DFT results

TlTi5 [Cmmm] by DFT (r2SCAN) => width of the photon-energy interval showing hyperbolic behaviour 0.00 eV, C*ab 2, lightness L* 80, a* value -1, b* value 1, minimum plasma frequency over polarization directions 1.54 eV
Bi3Rh2Ca3 [Cmcm] by DFT (r2SCAN) => width of the photon-energy interval showing hyperbolic behaviour 0.00 eV, C*ab 7, lightness L* 71, a* value 4, b* value 5, minimum plasma frequency over polarization directions 2.35 eV
Ir5V [Cmmm] by DFT (r2SCAN) => width of the photon-energy interval showing hyperbolic behaviour 0.00 eV, C*ab 1, lightness L* 87.1, a* value 1, b* value -1, minimum plasma frequency over polarization directions 4.58 eV
Zr6CuBi2 [P-62m] by DFT (r2SCAN) => width of the photon-energy interval showing hyperbolic behaviour 0.00 eV, C*ab 4, lightness L* 76.4, a* value 1, b* value 4, minimum plasma frequency over polarization directions 1.70 eV
ZnNi2O5 [C2/m] by DFT (r2SCAN) => width of the photon-energy interval showing hyperbolic behaviour 0.25 eV, C*ab 1, lightness L* 56, a* value 1, b* value 1, total solar absorptance of a smooth, flat surface 70 %
HfZr4C4 [C2/m] by DFT (r2SCAN) => width of the photon-energy interval showing hyperbolic behaviour 0.00 eV, C*ab 2, lightness L* 72, a* value -1, b* value 1, minimum plasma frequency over polarization directions 2.49 eV
Ru2Mn2Cu3CaO12 [C2/m] by DFT (r2SCAN) => width of the photon-energy interval showing hyperbolic behaviour 0.00 eV, C*ab 2, lightness L* 62, a* value 2, b* value -1, minimum plasma frequency over polarization directions 1.26 eV
Pr2Tb3Ga4 [P21/c] by r2SCAN+rVV10 => width of the photon-energy interval showing hyperbolic behaviour 0.00 eV, C*ab 14, lightness L* 74, a* value 6, b* value 13, minimum plasma frequency over polarization directions 1.22 eV
NiSc [Pm-3m] by DFT (r2SCAN) => width of the photon-energy interval showing hyperbolic behaviour 0.00 eV, C*ab 8, lightness L* 64, a* value 7, b* value -4, minimum plasma frequency over polarization directions 6.58 eV
Sn2TlSe3 [P-3m1] by r2SCAN+rVV10 => width of the photon-energy interval showing hyperbolic behaviour 0.00 eV, C*ab 2, lightness L* 76, a* value -1, b* value -2, minimum plasma frequency over polarization directions 3.63 eV
Mo5Nb [Cmmm] by DFT (r2SCAN) => width of the photon-energy interval showing hyperbolic behaviour 0.00 eV, C*ab 1, lightness L* 82, a* value 0.00, b* value -1, minimum plasma frequency over polarization directions 7.45 eV
Sr2SnBi2 [Immm] by r2SCAN+rVV10 => width of the photon-energy interval showing hyperbolic behaviour 0.60 eV, C*ab 2, lightness L* 77, a* value 1, b* value -2, minimum plasma frequency over polarization directions 1.95 eV
Heusler SnMnCo2 by DFT (r2SCAN) => width of the photon-energy interval showing hyperbolic behaviour 0.00 eV, C*ab 6, lightness L* 74.7, a* value 0.00, b* value -6, minimum plasma frequency over polarization directions 5.22 eV
B1 yttrium antimonide by DFT (r2SCAN) => width of the photon-energy interval showing hyperbolic behaviour 0.00 eV, C*ab 1, lightness L* 69, a* value 0.00, b* value 1, minimum plasma frequency over polarization directions 2.12 eV
Co4Ni3 [R-3m] by r2SCAN+rVV10 => width of the photon-energy interval showing hyperbolic behaviour 0.00 eV, C*ab 3, lightness L* 84, a* value 3, b* value 1, minimum plasma frequency over polarization directions 6.28 eV
MnAl3 [I4/mmm] by DFT (r2SCAN) => width of the photon-energy interval showing hyperbolic behaviour 0.00 eV, C*ab 2, lightness L* 82, a* value -2, b* value -2, minimum plasma frequency over polarization directions 3.39 eV